With rVV10, we obtain for Bi1 S2 Sb1 Te1 (P2/m, no. 10) a Bi–neighbour distance averaged over the 3 closest atoms of 2.812 Å and a Sb–neighbour distance averaged over the 3 closest atoms of 2.723 Å.
With r²SCAN, we obtain for Cs4Bi3SbN4 (Cm) a Bi–neighbour distance averaged over the 3 closest atoms of 3.140 Å and a Sb–neighbour distance averaged over the 3 closest atoms of 3.095 Å.
With r²SCAN+D3(BJ), we obtain for AsBi5 (Cm) a Bi–neighbour distance averaged over the 3 closest atoms of 2.985 Å.